Calculations on FrRb$_2$TaO$_4$ [I$\bar{4}$2m] (biaxially strained by +1% in the (001) plane) with r²SCAN+D3(BJ)-ATM (remark: without LO-TO splitting) yield an ω$_{max}$(Γ) of 831 cm⁻¹.

With r2SCAN, we obtain for Ag3Bi2Ce [P-3m1] a magnetic moment per atom of 0.17 μ_B/atom.

With r2SCAN, we obtain for RhIr$_2$Al$_3$ [P4/mmm] (in the unit cell of RhNi$_2$Al$_3$) a density of states within about 0.2 eV of the Fermi energy of 0.175 states/eV per atom, a Drude ħω_p (rms average over x, y and z) of 4.383 eV, an ab-plane unscreened plasma frequency of 4.389 eV, a bare c-axis plasma frequency ω$_p$,c of 4.371 eV, a product of resistivity and electron mean free path, averaged over directions of 21.61 10⁻¹⁶ Ω m² and a basal-plane ρλ of 20.11 10⁻¹⁶ Ω m².

With PBEsol, we obtain for Cu2Zn3 [R-3m] (remark: without LO-TO splitting) an ω$_{max}$(Γ) of 207 cm⁻¹.

With PBEsol, we obtain for Ag$_2$MgSnS$_3$Se [Cm] a bulk modulus B$_0$ of 58 GPa.

Calculations on TaVGe [P4/nmm] with TM yield a mean atomic volume of 15.1 Å^3/atom.

Calculations on Ga2MoTa2V [P-4m2] with PBEsol (remark: without LO-TO splitting) yield an ω$_{max}$(Γ) of 302 cm⁻¹.

With r²SCAN+D3(BJ), we obtain for titanium(IV) sulfide [P6$_3$mc] (remark: without LO-TO splitting) an ω$_{max}$(Γ) of 403 cm⁻¹.

Calculations on ruthenium sesquisilicide [I4/mmm] with r2SCAN yield a frequency of the lowest Γ-point optical mode (negative values denote imaginary frequencies) of 124.3 cm⁻¹.

With PET-OMAD-S (machine-learned potential), we obtain for In3Ga2Sb5 [R3m] a mean atomic volume of 32.2 Å^3/atom.

Calculations on TiTa$_3$C$_2$P$_2$ [P3m1] with PBEsol (remark: without LO-TO splitting) yield an ω$_{max}$(Γ) of 659 cm⁻¹.

Calculations on Fe$_4$HfSi$_3$ [P4/mmm] (biaxially strained by -2% in the (001) plane) with MS-PBEl yield a calculated band-gap energy of 0.00 eV.

Calculations on Zr$_4$PtCu [Cmmm] with PBEsol (remark: without LO-TO splitting) yield an ω$_{max}$(Γ) of 219 cm⁻¹.

Calculations on TiRhCoNi [Pmmm] with MACE-MPA-0 (machine-learned potential) yield a mean atomic volume of 12.7 Å^3/atom.

Calculations on CaLa [P4/nmm] with PBEsol yield a 300 K lattice-scattering resistivity in the basal plane of 46.70 μΩ-cm, a phonon contribution to the c-axis resistivity at 300 K of 88.73 μΩ-cm, an electron-phonon mass enhancement parameter λ of 0.616 and an electron mean free path (EMFP) at 300 K of 3.183 nm.

With WC, we obtain for Co$_2$CuAl [Fm$\bar{3}$m] a calculated band-gap energy of 0.00 eV.

Calculations on ordered InP$_{0.2}$As$_{0.8}$ [I$\bar{4}$m2] (biaxially strained by +2.4% in the (001) plane) with SOGGA11 yield an energy difference ΔE with respect to the unstrained lattice of 4.738 meV/atom and an average in-plane stress (tensile positive) of 1.157 GPa.

With PBEsol, we obtain for Rb$_2$NaInF$_6$ [Fm$\bar{3}$m] a mean atomic volume of 16.4 Å^3/atom.

With HSE06, we obtain for GeMo3C3Sn [Amm2] an enthalpy of formation of 0.62 eV atom⁻¹.

With PET-OMAD-S (machine-learned potential), we obtain for TiMoInC [P-6m2] an enthalpy of formation of -0.48 eV atom⁻¹.

Calculations on Zr$_2$MnTi$_3$Nb$_3$Au$_3$ [Cmm2] with PET-OMat-S (machine-learned potential) yield a bulk modulus B$_0$ of 120 GPa.

With LDA (VWN), we obtain for HfRhPt [Imm2] a density of states within about 0.2 eV of the Fermi energy of 0.945 states/eV per atom and an average v$_F$ of 2.896 10⁵ m/s.

With LDA, we obtain for Au2CdGeSe2Te2 [C2] a calculated band-gap energy of 0.29 eV.

Calculations on ScZn$_2$ [P6/mmm] with HSE06 yield a frequency of the lowest Γ-point optical mode (negative values denote imaginary frequencies) of 114.7 cm⁻¹.

With PBEsol, we obtain for PbHg$_2$ZnTe$_2$S$_2$ [Pmm2] an ω$_{max}$(Γ) of the simulation cell of 243.3 cm⁻¹.

With PBEsol, we obtain for ε1-copper germanide [Pmmn] (uniaxial [001] strain of -0.5%) a mean atomic volume of 12.2 Å^3/atom.

Measurements on unstrained MgBr2 (P-3m1) find a band gap of 8.2 eV. With LDA, we obtain for magnesium bromide [I$\bar{4}$2d] (in the unit cell of MgCl$_2$) a calculated band-gap energy of 3.76 eV.

With PBEsol, we obtain for GeMoCSn [P$\bar{4}$m2] an enthalpy of formation of 0.68 eV atom⁻¹.

With r2SCAN, we obtain for PbCdSSe [R3m] (remark: without LO-TO splitting) an ω$_{max}$(Γ) of 207 cm⁻¹.

With PBEsol+SOC, we obtain for Mn2FeGa [F-43m] a density of states within about 0.2 eV of the Fermi energy of 1.429 states/eV per atom, a largest single-site spin moment (m$_{max}$) of 2.630 Bohr magnetons and a maximum absolute m$_{orb}$ over all atomic sites of 0.063 Bohr magnetons.

Calculations on TiCr$_5$ [C2/m] (biaxially strained by -0.8% in the (010) plane) with MACE-MPA-0 (machine-learned potential) yield a frequency of the lowest Γ-point optical mode (negative values denote imaginary frequencies) of 171.3 cm⁻¹.

Calculations on Pt2SiGe [Pmc21] with PBEsol yield a bulk modulus B$_0$ of 177 GPa.